[r²SCAN] CuEu₂Pt₃Si₄ in #115: energy of formation = -0.94 eV per atom
[r2SCAN+rVV10] Ba2Zn3Bi4 in Cmce: energy of formation = -0.51 eV per atom
[r²SCAN] Mg4Pd3Ga in P4/mmm: energy of formation = -0.59 eV per atom
[r2SCAN+rVV10] Po₅Tl₂ in #12: energy of formation = -0.09 eV per atom
[r²SCAN] AgCa₂Cu in #11: energy of formation = -0.19 eV per atom
[r²SCAN] CsK₂O₄Os in #119: energy of formation = -1.49 eV per atom
[r2SCAN+rVV10] CdI2-type titanium ditelluride: energy of formation = -0.83 eV per atom [experiment: formation enthalpy -50.9 kcal/mol]
[r²SCAN] AmBa₂Cu₃O₆ in #123: energy of formation = -2.02 eV per atom
[r2SCAN+rVV10] I₃SrTl in #63: energy of formation = -1.46 eV per atom
[r2SCAN+rVV10] K2Sb2Se5 in P-1: energy of formation = -0.64 eV per atom
[r²SCAN] NiRhSc₆ in #139: energy of formation = -0.34 eV per atom
[r²SCAN] Al₃CuPr in #107: energy of formation = -0.51 eV per atom